formula & system & functional & remark & result \\
\hline
Mo(PF₃)₄* dissociation to Mo(PF₃)₃* + PF₃* on Mo₅Si₃(110)-Si & - & r2SCAN+rVV10//rev-vdW-DF2 & this method puts whole depositions too far uphill & reaction energy (each species adsorbed separately) -1.08 eV \\
NH₂/NH-terminated β-Si₃N₄(0001) with 6.0 NH₂ nm⁻² and 6.0 NH nm⁻² & N atom (in Cl2H3N2Si; bonded to H, N and Si) of the adsorbed product of the step N-SiCl3* + N2H4 → N-SiCl2(NHNH2)* + HCl (earlier: SiCl4 binds at N-H and loses Cl as HCl), at a coverage of 0.67/nm² & r2SCAN on r2SCAN+rVV10 geometries & the product may have lower forms & Bader charge of N (ground state) -1.20 e; Bader charge of N (with the core hole, counting its charge) -1.07 e; adsorbate's gain of Bader electrons with the core hole (which overstates the charge transfer) 0.13 \\
Si & substitutional arsenic paired with interstitial nitrogen, net spin moment: 0 μB for charge +2, 1 μB for charge +1 & DFT (r2SCAN) & one charge is never the lowest (negative U); the pair isn't bound at some charges; one charge would lose its carrier to a band; this method missed its lab check & transition level above valence band (+2/+1) -0.03 eV; transition level below conduction band (+2/+1) 0.80 eV \\
gaseous Sn(NEtMe)4 & name: tetrakis(ethylmethylamido)tin & binary-encounter-Bethe (BEB) theory on G0W0 levels//ωB97X-D3(BJ) & not checked against measurements & electron energy at the peak of the ionization cross section 72 eV \\